DFT results

We ran TASK on r²SCAN+rVV10 geometries on a wurtzite Al0.67Sc0.33N(0001) film sandwiched between two Al(111) electrodes under short-circuit boundary conditions (8 cation planes thick, ordered alloy with zigzag chains of the rarer cation, fcc Al strained to fit the film, abrupt single-domain model, with 1 N added for each outermost cation at its top interface, polarized away from the top interface) (remark: the same calculation in HSE06 missed its lab check; an electrode reconstructed) and found that its n-type Schottky barrier with polarisation pointing away from the interface is 2.02 eV, its electron Schottky barrier height with polarization pointing toward the interface is 1.42 eV, its Schottky barrier for holes ΦBp (P away from the contact) is 1.76 eV and its hole Schottky barrier height with polarization pointing toward the interface is 2.36 eV. We ran self-consistent HSE06 on r²SCAN+rVV10 geometries on a shorted capacitor of wurtzite GaN (0001) between Al(111) electrodes (8 cation planes thick, fcc Al strained to fit the film, single domain) (remark: the same calculation in HSE06 missed its lab check; an electrode reconstructed; an interface reacted; sensitive to the k-mesh; in GaN, electron barriers came out too high and hole barriers too low; a hybrid is unreliable in the metal) and found that its n-type Schottky barrier with polarisation pointing away from the interface is 1.05 eV, its electron Schottky barrier height with polarization pointing toward the interface is 1.26 eV, its Schottky barrier for holes ΦBp (P away from the contact) is 2.22 eV and its hole Schottky barrier height with polarization pointing toward the interface is 2.01 eV.